{"formula": "corundum (Al2O3)", "case": "(Zn_Al + V_Al) complex, charge -2, spin 1, about C1 symmetry, nucleus: O with 2 Al at 1.85 to 1.90 Å and 1 Zn at 2.12 Å, 3.25 Å from the atom with the most spin", "xc": "DD-PBE0 on HSE06 geometries", "a_iso(¹⁷O) [MHz]": -27.7, "¹⁷O anisotropic hfi parameter (A∥ − a)/2 [MHz]": -62.6, "¹⁷O quadrupole coupling constant [MHz]": -14.6, "net spin within the atom's Voronoi cell [electrons]": 0.818}